First-principles data

| compound | space group | functional | quadrupole coupling size (In) [MHz] | highest NQR line (In) [MHz] |
|---|---|---|---|---|
| AgCdInF6 | P42nm | r²SCAN | 65.2 | 10.7 |